Simulation summary

crystal	space group	case	method	remark	result	measured
rhombohedral Al2CaO6Ti	R3, no. 146	-	PBEsol	without LO-TO splitting	maximum zone-center phonon frequency (no LO-TO splitting) 747 cm^-1	-
monoclinic BiSbSe3	P2/m, no. 10	-	SCAN+rVV10	-	calculated band-gap energy 0.18 eV	-
hexagonal AlC2SiTi4	P-6m2, no. 187	-	PBEsol	-	volume 13.1 Å^3/atom	-
tetragonal Au6MgPd	I4/mmm, no. 139	-	PBEsol	-	lowest Γ-point phonon frequency excluding acoustic modes (imaginary reported as negative) 53.65 cm^-1	-
Cr4In	I4/m	-	PBEsol+DMFT	-	largest persistent d-electron local moment in the paramagnet 0.279 Bohr magnetons; largest instantaneous d-electron local moment 2.028 Bohr magnetons; m*/m_band 1.372	-
BeCd3Te2Se2	Cmm2	-	HSE06	-	max. Γ phonon freq. (computed cell) 411.9 cm^-1; excess enthalpy over a mechanical mixture of P-43m BeCd3Se4 and P-43m BeCd3Te4 17.76 meV atom⁻¹	-
rhombohedral BeMgS4Zn2	R3m, no. 160	-	HSE06	doubtful: it includes the strain energy of another functional's geometry	E_form -1.11 eV atom⁻¹	-
trigonal Mn6N	P-31m, no. 162	+0.8% biaxial strain in the (0001) plane	SevenNet-l3i5 (machine-learned potential)	-	volume 10.6 Å^3/atom	-
hexagonal C2PSbTi4	P-6m2, no. 187	-	PBEsol	-	calculated band-gap energy 0.00 eV	-
orthorhombic SSeTe4Zn6	I222, no. 23	-1.6% biaxial strain in the (010) plane	PET-OMat-S+D3(BJ) (machine-learned potential)	without LO-TO splitting	maximum zone-center phonon frequency (no LO-TO splitting) 281 cm^-1	-
hexagonal S2V	P6_3/mmc, no. 194	on the lattice of NbS2	rVV10	-	magnetization M 0.31 μ_B/atom	-
α-GeTe	R3m, no. 160	-0.8% biaxial strain in the (10-10) plane	HSE06	-	calculated band-gap energy 0.68 eV	unstrained GeTe (R3m): optical gap 0.8 eV (crystalline, approximate absorption edge, probably Burstein-shifted above the true gap)
rhombohedral CaO2Sr	R-3m, no. 166	-	r²SCAN	-	hole eff. mass (directional harmonic avg.) 0.881 m_e; arithmetic mean of the Voigt and Reuss shear moduli 68.19 GPa; aggregate Young's modulus Y (VRH) 167.8 GPa; elastic modulus C11 189.5 GPa; elastic modulus C12 58.60 GPa	-
hawleyite (CdS)	-	+2.4% uniaxial strain along [111], other dimensions held	LDA	doubtful	static relative permittivity 10.1	unstrained CdS (wurtzite, P63mc): static permittivity 8.7 (298 K, clamped)
orthorhombic Ge2Pb3Si3	Pmm2, no. 25	-	HSE12s	-	calculated band-gap energy 0.00 eV	-
trigonal InLu2Mg2Y	P3m1, no. 156	-	PBEsol	-	E_form -0.23 eV atom⁻¹	-